Computed values

1. Au1 H5 K2 in I4mm, no. 107: PET-OMat-S (machine-learned potential) (remark: without LO-TO splitting) ω_max(Γ) 2002 cm-1